Calculated properties

When CuAu-type NaBi is calculated with r²SCAN, the formation energy per atom is -0.39 eV atom⁻¹. When it is measured, the formation enthalpy is -15.6 kcal/mol (298 K).
We ran HSE06 on MgAu2SnO4 (P2/m) and found that its formation energy per atom is -1.31 eV atom⁻¹.
We ran r²SCAN on Sc5CN4 (I4/m) and found that its calculated band-gap energy is 0.00 eV.
We ran r²SCAN on Hf7TeO16 (C2) and found that its ρ_calc is 9.16 g/cm3, its energy relative to competing phases is 49 meV per atom and its E_coh is 7.26 eV atom⁻¹.
When SiO2 (Ibam) is calculated with r²SCAN, the ρ_calc is 2.57 g/cm3, the energy relative to competing phases is -386 meV per atom and the E_coh is 6.47 eV atom⁻¹. Experimentally, SiO2 (α-quartz, P3121) has a cohesive energy of 1857 kJ/mol (298 K, atomisation enthalpy at 25 °C). Experimentally, SiO2 (α-tridymite) has a density of 2.26 g/cm³.
When Y4CuAu3Si4(10-12) surface (P63/mmc) is calculated with r²SCAN, the electron work function is 3.18 eV.
When ZrMo2C3 (P63/mmc) is calculated with LDA, the formation energy per atom is -0.44 eV atom⁻¹.
We ran HSE06 on Tl2WO6 (P2/c) and found that its formation energy per atom is -1.23 eV atom⁻¹.
We ran r²SCAN on ZnSc3Ga3O10 (P2/m) and found that its magnetic moment is 0.00 μB/atom.
When CuCdGaS3 (Cm) is calculated with HSE06, the calculated minimum vertical gap between the valence and conduction bands is 1.42 eV.
We ran r2SCAN+D4 on Sb9Te (P-3m1) and found that its formation energy per atom is -0.01 eV atom⁻¹.
We ran r²SCAN on Y2WIr3(01-12) surface (R-3m) and found that its electron work function is 3.72 eV.